Simulation summary

FeNi2LiAl2 (space group Pm, no. 6) by DFT (PBE) -> crystallographic density Dx 5.381 g/cc, avg. NN distance rNN 2.458 Å, length of lattice vector a 6.792 Å, b-axis length 2.756 Å, cell length c 8.384 Å, lattice parameter β (conventional cell) 112.9 °
ordered In0.5Ga0.5As0.5P0.5 (space group Pmn2_1, no. 31) by DFT (PBEsol) -> crystallographic density Dx 5.031 g/cc, avg. NN distance rNN 2.423 Å, length of lattice vector a 4.080 Å, b-axis length 8.153 Å, cell length c 5.764 Å, mean bond length at the P site for 4-fold coordination 2.490 Å
ZrSn3Se7S (space group Cm, no. 8) by r²SCAN+D3(BJ) -> crystallographic density Dx 5.513 g/cc, avg. NN distance rNN 2.652 Å, length of lattice vector a 13.20 Å, b-axis length 7.618 Å, cell length c 6.186 Å, lattice parameter β (conventional cell) 90.47 °
Li4Zn4AsP3 (space group P-43m) by DFT-LDA -> crystallographic density Dx 4.214 g/cc, avg. NN distance rNN 2.437 Å, length of lattice vector a 5.648 Å, mean bond length at the P site for 8-fold coordination 2.435 Å, mean bond length at the As site for 8-fold coordination 2.476 Å
Ce3ZrO8 (space group Pm-3m, no. 221) by DFT (PBE) -> crystallographic density Dx 6.825 g/cc, avg. NN distance rNN 2.287 Å, length of lattice vector a 5.379 Å, mean bond length at the Ce site for 8-fold coordination 2.351 Å, mean bond length at the Zr site for 8-fold coordination 2.265 Å
Ag5AuIn2 (space group C222, no. 21) by DFT (PBEsol) -> crystallographic density Dx 11.30 g/cc, avg. NN distance rNN 2.908 Å, length of lattice vector a 5.815 Å, b-axis length 8.370 Å, cell length c 5.833 Å, mean bond length at the Au site for 12-fold coordination 2.928 Å
ordered LiSi0.5Ge0.5TaO5 (space group C2, no. 5) by DFT (PBEsol) -> crystallographic density Dx 5.364 g/cc, avg. NN distance rNN 1.786 Å, length of lattice vector a 7.527 Å, b-axis length 8.040 Å, cell length c 7.474 Å, lattice parameter β (conventional cell) 119.4 °
ScInGa2Al4O12 (space group P1, no. 1) by DFT (PBEsol) -> crystallographic density Dx 4.649 g/cc, avg. NN distance rNN 1.845 Å, length of lattice vector a 6.102 Å, b-axis length 6.329 Å, cell length c 6.614 Å, mean bond length at the In site for 6-fold coordination 2.145 Å
ZnSnO2 (space group Cm, no. 8) by DFT (PBEsol) -> crystallographic density Dx 5.608 g/cc, avg. NN distance rNN 2.080 Å, length of lattice vector a 13.94 Å, b-axis length 5.369 Å, cell length c 5.184 Å, lattice parameter β (conventional cell) 98.25 °
Zn6SeSTe4 (space group C2) by DFT (PBEsol) -> crystallographic density Dx 5.520 g/cc, avg. NN distance rNN 2.478 Å, length of lattice vector a 5.890 Å, b-axis length 17.61 Å, cell length c 5.879 Å, lattice parameter β (conventional cell) 90.01 °
ordered Hf0.25Ti0.25Zr0.5O2 (space group P-1, no. 2) by DFT (PBE) -> crystallographic density Dx 6.024 g/cc, avg. NN distance rNN 2.028 Å, length of lattice vector a 4.833 Å, b-axis length 5.764 Å, cell length c 5.766 Å, mean bond length at the Hf site for 6-fold coordination 2.091 Å
TiSn2SiO8 (space group P3m1) by DFT (PBEsol) -> crystallographic density Dx 2.511 g/cc, avg. NN distance rNN 1.738 Å, length of lattice vector a 5.875 Å, cell length c 9.763 Å, mean bond length at the Si site for 4-fold coordination 1.626 Å, mean bond length at the Sn site for 4-fold coordination 1.919 Å
W2MoSiGe5 (space group C2, no. 5) by DFT (PBEsol) -> crystallographic density Dx 10.77 g/cc, avg. NN distance rNN 2.608 Å, length of lattice vector a 4.746 Å, b-axis length 8.254 Å, cell length c 6.729 Å, lattice parameter β (conventional cell) 90.23 °
ScInAl2O6 (space group Imm2, no. 44) by DFT (PBE) -> crystallographic density Dx 5.104 g/cc, avg. NN distance rNN 1.946 Å, length of lattice vector a 5.250 Å, b-axis length 7.570 Å, cell length c 5.072 Å, mean bond length at the In site for 5-fold coordination 2.190 Å
ordered Mg0.5Zn0.5Al2O4 (space group F-43m, no. 216) by DFT (PBE) -> crystallographic density Dx 3.963 g/cc, avg. NN distance rNN 1.939 Å, length of lattice vector a 8.172 Å, mean bond length at the Zn site for 4-fold coordination 1.973 Å, mean bond length at the Mg site for 4-fold coordination 1.962 Å
ordered Zn0.5Hg0.5S (space group P-4m2, no. 115) by DFT (PBEsol) -> crystallographic density Dx 6.187 g/cc, avg. NN distance rNN 2.387 Å, mean bond length at the Zn site for 4-fold coordination 2.338 Å, mean bond length at the Hg site for 4-fold coordination 2.534 Å